DFT results

a Si vacancy near the interface of nitrided SiO2 on the polar faces of 4H-SiC (3.2 Å into the 4H-SiC from interface 1, the Si face, (0001), of 4H-SiC against nitrided SiO2, at a site bonded to 4 C) was studied in HISS (remark: one site in one model; the defect moves or rebonds away from this site; its rebonding leaves an atom further out short of a bond; the same calculation in HSE06 missed its lab check), where its (+2/+1) charge transition level above the VBM of 4H-SiC equals 1.16 eV.